Calculated properties

DFT (r2SCAN) predicts that the (111) surface of Th2Ge (space group I4/mcm) has a surface energy γ of 1.4 J m⁻².

r2SCAN+rVV10 predicts that the O2ScY(10-11) surface (space group R-3m) has a surface energy γ of 1.4 J m⁻².

DFT (PBEsol) gives the Al15Ba2Ca2(10-14) surface (space group R-3m) a surface energy γ of 0.8 J m⁻².

DFT (r2SCAN) gives the CuRhZr(210) surface (space group Pnma) a surface energy γ of 1.6 J m⁻².

DFT (r2SCAN) predicts that the Fe4GaMn(10-2) surface (space group P-1) has a surface energy γ of 2.0 J m⁻².

DFT (r2SCAN) gives the Hg12Mg3RuS16(301) surface (space group I-43m) (remark: perhaps lowered by a distortion) a surface energy γ of 0.3 J m⁻².

DFT (r2SCAN) gives the B6Ba3Ge2O16(121) surface (space group P-1) a surface energy γ of 0.7 J m⁻².

r2SCAN+U gives the (100) surface of NiAs2O4 (space group P42/mbc) a surface energy γ of 0.5 J m⁻².